## Rb2Ca2AsSb (space group #99), Eu replacing Rb (EuRb) (next to 4 As, 4 Ca, 4 Rb and 2 Sb), doped at 1 in 8, biaxially strained by +1.5% in the (001) plane
GGA-PBEsol results
M_tot per cell: 7.927 μ_B
maximum spin magnetic moment on a single atom: 6.764 μ_B

## Ba2ZnN2 (space group #71), C replacing N (CN), -1% equibiaxial strain parallel to (100), C doping level 10%
PBE+D3(BJ) results
M_tot per cell: 1 μ_B
maximum spin magnetic moment on a single atom: 0.270 μ_B

## In3GaSe3S (space group #156), Cd replacing In (CdIn) (next to 1 In and 3 S), 8.33% Cd doping
PBE+D4 results
remark: doubtful
M_tot per cell: 0.218 μ_B
maximum spin magnetic moment on a single atom: 0.043 μ_B

## germanium(IV) nitride (Ge3N4) (space group #220), neutral N self-interstitial (N_{i}), calculated in a cell of 28 atoms
mBJ results
M_tot per cell: 1 μ_B
maximum spin magnetic moment on a single atom: 0.415 μ_B